DFT-r2SCAN gives a (100)-oriented Ba₂SrLaRu₂Nb₂O₁₂ surface in P4₂/nnm, tetragonal a surface energy σ of 1.31 J/m2.